First-principles data

low-density a-InGaZnO4 model with ρ = 4.75 g·cm⁻³, Ga atom (bonded to 4 O at 1.84 to 1.91 Å), defect-free, quenched sample 3
functional: r²SCAN with semicore states
remark: such values missed their lab check; a learned potential made the glass
quadrupole coupling C_Q of ⁷¹Ga: 23.2 MHz